{"formula": "r-BN", "case": "atomically thin sheet, 1 layer thick", "xc": "rSCAN", "electron affinity χ [eV]": 0.88, "lab value": "BN (cubic, F-43m): electron affinity -0.3 eV"}
{"formula": "SrNiO2", "sg": "Cmcm, no. 63", "case": "(001) surface plane, t_film = 7.4 Å", "xc": "PBEsol", "electron affinity χ [eV]": 3.21}
{"formula": "1T-HfSe2", "case": "atomically thin sheet, 4-layer slab", "xc": "LDA", "electron affinity χ [eV]": 5.39}
{"formula": "Sn2Pt2S3Se5", "sg": "Pm", "case": "sheet, 1 layer", "xc": "rev-vdW-DF2", "remark": "doubtful", "electron affinity χ [eV]": 4.58}
{"formula": "PbSb2Te4", "case": "atomically thin sheet", "xc": "PBEsol", "electron affinity χ [eV]": 4.36}
{"formula": "ScAlCTe", "sg": "R3m", "case": "(11-20) surface, 7.6 Å film", "xc": "PBEsol", "electron affinity χ [eV]": 3.53}
{"formula": "In2GaSbAs2", "sg": "P3m1, no. 156", "case": "(11-20) surface plane, t_film = 4.4 Å", "xc": "revPBE+D3(BJ)", "electron affinity χ [eV]": 3.58}
{"formula": "orthorhombic PdS2", "sg": "Pbca, no. 61", "case": "(010) surface plane, t_film = 8.4 Å", "xc": "PBE", "electron affinity χ [eV]": 4.80}
{"formula": "CdSnS3", "sg": "R-3", "case": "(11-20) surface, 13.2 Å film", "xc": "PBEsol", "electron affinity χ [eV]": 5.55}
{"formula": "HfSi4C5", "sg": "I-4, no. 82", "case": "(100) surface plane, t_film = 10.6 Å", "xc": "r²SCANh", "remark": "doubtful: the step to a band edge, which was taken from another method's bands, may not hold here", "electron affinity χ [eV]": 4.91}
{"formula": "alpha-Ga2O3", "sg": "R-3c, no. 167", "case": "(0001) surface plane, t_film = 4.5 Å", "xc": "rev-vdW-DF2", "electron affinity χ [eV]": 4.09, "lab value": "Ga2O3 (C2/m): electron affinity 4 eV"}
{"formula": "ZnSnTe3", "sg": "R3m, no. 160", "case": "(11-20) surface plane, t_film = 6.3 Å", "xc": "PBEsol", "electron affinity χ [eV]": 4.99}